{"formula": "thermal ALD of Mo on Mo(110) from Mo((CH3)3CN)2Cl2, then CH3CH2I, then H2", "case": "doses: 10 Pa for 2 s then 100 Pa for 10 s then 100 Pa for 10 s, with 5 s purges", "xc": "a mean-field microkinetic model on r2SCAN+rVV10//rev-vdW-DF2 (worse than guessing on published processes)", "remark": "this model missed its lab check; the model has no sink for the precursor's carbon, so any that stays limits growth; no growth of Mo, with solid MoC favoured; that may be false, as this functional puts deposition too far uphill", "net Mo growth per cycle (200 °C) [atoms/nm²]": 0.00}
{"formula": "thermally activated ALD of MoSi2 on the silicon-terminated (10-11) plane of its hexagonal form, dosing MoO2Cl2 and then SiH3Cl", "case": "doses: 10 Pa for 2 s then 100 Pa for 10 s, with 5 s purges", "xc": "a mean-field microkinetic model on rev-vdW-DF2 (worse than guessing on published processes)", "remark": "this model missed its lab check; some by-products' volatility is assumed; saturation is unsure, as dense layers rebuild the surface; no growth of MoSi2, with solid SiO2 favoured; that may be false, as this functional puts deposition too far uphill; not yet steady", "net Mo growth per cycle (100 °C) [atoms/nm²]": 0.011, "net Si growth per cycle (100 °C) [atoms/nm²]": 0.021, "net Mo growth per cycle (200 °C) [atoms/nm²]": 0.00, "net Si growth per cycle (200 °C) [atoms/nm²]": 0.00}
{"formula": "thermal ALD of Mo3Si on Si-terminated Mo3Si(110) from Mo((CH3)3CN)2(N(CH3)2)2, then SiH3N(CH3)2", "case": "doses: 10 Pa for 2 s then 100 Pa for 10 s, with 5 s purges", "xc": "a mean-field microkinetic model on r2SCAN+rVV10//rev-vdW-DF2 (worse than guessing on published processes)", "remark": "this model missed its lab check; growth from the precursor alone may be false; the model has no sink for the precursor's carbon, so any that stays limits growth; saturation is unsure, as dense layers rebuild the surface; no growth of Mo3Si, with solid Si3N4 favoured; that may be false, as this functional puts deposition too far uphill; not yet steady", "net Mo growth per cycle (100 °C) [atoms/nm²]": 0.021, "net Si growth per cycle (100 °C) [atoms/nm²]": 0.043}